We ran LDA on SrCaCu2Ga2 (P-3m1) and found that its electronic density of states near the Fermi level (within about 0.2 eV) is 0.689 states/eV per atom.
We ran r²SCAN on Ti2TaMoNb2C6 (C2) and found that its average distance between Ta and its 6 nearest neighbours is 2.203 angstrom and its average distance between Mo and its 6 nearest neighbours is 2.215 angstrom.